1. Rh2Si (Pnma, orthorhombic), structure type Co2Si, lattice parameters b < a < c, [001] tensile test under uniaxial stress conditions: DFT-r2SCAN minimum eigenvalue of the acoustic tensor at 10% tensile strain 14.8 GPa
2. amorphous InGaZnO_x (In/Ga/Zn molar ratio 3/1/1), H atom (of a hydroxyl; nearest O at 0.993 and 1.82 Å; its O has In at 2.17 Å (which has 5 O), In at 2.37 Å (6 O), In at 2.55 Å (6 O)) at interstitial H (charge +1; as a hydroxyl; nearest metals In at 2.4 Å, Zn at 2.6 Å, In at 2.6 Å, In at 2.9 Å and Ga at 3.0 Å): LAK on r²SCAN geometries (remark: such values missed their lab check, which had only other elements; a learned potential made the glass) C_Q (e²qQ/h) of ²H 0.211 MHz, quadrupolar asymmetry 0.13